Pt4AuCu [#123], (110) surface, 7.8-Å-thick slab / vdW-DF3-opt1 / average DOS within approximately ±0.2 eV of the Fermi level 1.199 states/eV per atom